Calculated properties

According to r²SCAN, rock-salt AgF (Fm-3m, #225) has a net spin moment of 0.00 μ_B/atom.
According to r²SCAN, K2S3O6 (Pnma) has a net spin moment of 0.00 μ_B/atom.
According to HSE06, MnTi2O5 (Cmcm, #63) has a net spin moment of 0.00 μ_B/atom.
At the r²SCAN level, Ba5La3Se8 (R-3m, #166) shows a net spin moment of 0.00 μ_B/atom.
At the r²SCAN level, CuAlTeS (I2_12_12_1, #24) shows a net spin moment of 0.00 μ_B/atom.
According to HSE06, colquiriite-type LiCaCrF6 (remark: the magnetic order is undecided) has a net spin moment of 0.33 μ_B/atom.
According to r²SCAN, Ba3Y2O6 (I4/mmm, #139) has a net spin moment of 0.00 μ_B/atom.
At the r²SCAN level, Li3HgN (Pm-3m, #221) shows a net spin moment of 0.00 μ_B/atom.
According to r²SCAN, antifluorite K2O has a net spin moment of 0.00 μ_B/atom.
According to r²SCAN, Ra4Nb4O11 (P4/mmm) has a net spin moment of 0.00 μ_B/atom.
At the r²SCAN level, B2 TiZn (Pm-3m, #221) shows a net spin moment of 0.00 μ_B/atom.
According to r²SCAN, CuBS2 (I-42d, #122) has a net spin moment of 0.00 μ_B/atom.
According to r²SCAN, BaMg2O3 (P-3m1, #164) has a net spin moment of 0.00 μ_B/atom.
At the r2SCAN+rVV10 level, TeF4 (P2_12_12_1, #19) shows a net spin moment of 0.00 μ_B/atom.
According to r2SCAN+rVV10, CsSnSeS2 (P-1, #2) has a net spin moment of 0.00 μ_B/atom.
According to r²SCAN, TiAu4 (I4/m, #87) has a net spin moment of 0.00 μ_B/atom.